Calculated properties

| Formula | Case | Method | Remark | Result |
|---|---|---|---|---|
| the aqueous reaction Si(OH)3(NHCH3) + HF → CH3(NH2) + SiF(OH)3 | undissociated molecules at 1 mol/L in pure water, no explicit solvent | ωB97M-V/C-PCM//B3LYP-D4 | checked against only a few measurements | free energy of reaction ΔGr (T = 25 °C) -82.7 kJ mol⁻¹ |
| [NbO(C2H3O2)(OH)3(H2O)]- in aqueous media | distorted octahedral, singlet, ligand bound by 1 carboxyl O; ligand, in any protonation state: acetate | ωB97M-V/SMD//B3LYP-D4 with no outer waters | - | energy of the highest occupied molecular orbital -10.284 eV; LUMO energy (may be a diffuse state) 0.809 eV; continuum-model energy of solvation -312.9 kJ mol⁻¹; dipole moment relative to the centre of mass 9.89 D |
| tetragonal molybdenum monoboride | crystal structure from r2SCAN | PBEsol + Boltzmann transport with a constant relaxation time | the same calculation in r2SCAN missed its lab check on Hall coefficients for a constant mean free path | ordinary low-field Hall coefficient RH for B ∥ a at 295 K (negative for electrons) -1.23 ×10⁻¹⁰ m³/C; low-field ordinary Hall coeff. (295 K, B ∥ c, n-type negative) -0.373 ×10⁻¹⁰ m³/C; low-field ordinary Hall constant at 295 K, averaged over field directions (positive if hole-like) -0.945 ×10⁻¹⁰ m³/C |
| +2 charge state of the peroxide created when holes self-trap in amorphous Ga2O3 | on atoms at most a few Å from an O site at the VB maximum, starting Ga–O bond distances 1.84/1.92/2.11 Å | r2SCAN | a learned potential made the glass; not checked against measurements, and a related check on crystals missed; a single hole may be bound too weakly; one site in one model; a lower form of another sort isn't counted | (2+/1+) thermodynamic transition level below the conduction band edge 1.82 eV; (2+/1+) thermodynamic transition level above the valence band edge 0.42 eV |
| unsupported 5-cation-layer ZrO2 (-111) slab cleaved from the monoclinic P21/c phase | exchange of one O for 2 F on both faces, 1 per face per 44 Å² cell | one-shot HSE06 on r²SCAN+rVV10 orbitals and geometries | not checked against measurements | surface energy per unit area (mean of both faces, relative to the crystal and free HF and H2O at 0 K) 0.3 J/m²; relative energy ΔE with the bulk m-phase (P21/c) and isolated HF and H2O at 0 K as reference states 72.5 meV per cation; energy of the exchange reaction between the bare film and HF, evolving H2O, per O replaced by 2 F (negative if exothermic) -2.166 eV; ionization potential change ΔI compared with the bare slab (bulk valence band top to vacuum level, both faces averaged) 0.18 eV |
| Al(CH3)2Cp adsorbed on Al/Ni-terminated NiAl(110) | - | optB88-vdW//rev-vdW-DF2 | the same calculation in rev-vdW-DF2 missed its lab check | formation energy (against Al(CH3)2Cp(g)) -1.11 eV; ΔEf (vs. Al(s), CH4(g), H2(g)) 5.73 eV |
| α-quartz SiO2(0001) with 9.7 geminal silanols per nm² | etch step (*O)2SiF2 + H2S(g) → (*O)SiF2(SH) + *OH (H2S breaking the Si-O back bond), 1.44 nm² cell | HSE06-D3(BJ)//r²SCAN+rVV10 with a ωB97M-V cluster correction | r2SCAN+rVV10 missed its lab check on barriers; a higher saddle may lie on the way | barrier height ΔE‡ above the adsorbed pre-reaction complex 2.25 eV; transition-state energy relative to the separated reactants 1.75 eV; reverse barrier height 1.32 eV |
| low-density a-InGaZnO4 model with ρ = 5.53 g·cm⁻³ | O atom (bonded to 2 In and 1 Zn; 2.02 Å from the defect) at an O vacancy (charge 0; the missing O was bonded to 3 In and 1 Zn; nearest metals In at 1.7 Å, Zn at 2.0 Å, In at 2.5 Å, In at 2.9 Å and In at 2.9 Å) | LAK on r²SCAN geometries | such values missed their lab check; a learned potential made the glass | ¹⁷O quadrupolar coupling constant C_Q 4.14 MHz |
| amorphous Al2O3 with 7.2 OH per nm² | Mo(CO)6 adsorbed on a full inhibitor layer of CF3COOH (bound by CF3COOH + OH* → C2O2F3* + H2O; 3.6 per nm²), less one molecule per cell,, 1.11 nm² cell | r²SCAN+rVV10 | one patch of a glass that a learned potential made; the slab has a lower form | closest O···Al contact, O of the molecule to Al of the surface 2.31 angstrom; z(Mo, precursor) − z(top heavy atom, undisturbed layer) -0.4 angstrom; net charge of the adsorbed molecule by Bader charge analysis 0.00 e |
| 4H-silicon carbide | boron atom occupying a silicon lattice site (B_Si), at a hexagonal (h) Si lattice site, total spin moment 1 μB in the 0 charge state and 0 μB in the -1 charge state | DD-r²SCAN | such values missed their lab check | ħΩ (charge 0, 0/-1 configuration coordinate) 45 meV; relaxation energy in charge state -1, from the equilibrium geometry of charge state 0 1.22 eV; dimensionless Huang–Rhys coupling constant S for the defect relaxing in charge state -1 from its charge 0 geometry 16; ħΩ (charge -1, 0/-1 configuration coordinate) 75 meV; free-to-bound emission linewidth at 0 K (electron capture in charge state 0) 0.53 eV |
| CH3CHNHCH3* → CH3CNHCH3* + H* on Ni/Si-terminated NiSi(111) | - | r²SCAN+rVV10//rev-vdW-DF2 | the same calculation in rev-vdW-DF2 missed its lab check; the barrier may be too low, as DFT didn't follow the whole path | forward activation barrier from the adsorbed reactant 1.25 eV |
| free-standing (100) slab of tetragonal (P42/nmc) Hf0.5Zr0.5O2 with 8 cation layers | indices for lattice parameters 3.6, 3.6 and 5.2 Å, cation planes alternately Hf and Zr, ε_biaxial = +1.5%, pristine surfaces | HSE06 on r²SCAN+rVV10 geometries | not checked against measurements; the film left that phase as it relaxed, and what it became depends on the search | surface excess energy per unit area, averaged over both sides and referenced to the equally strained crystal 1.164 J/m²; energy relative to the unstrained bulk monoclinic (P21/c) phase 483.5 meV per cation; absolute vacuum-level difference between the two surfaces 0.00 eV |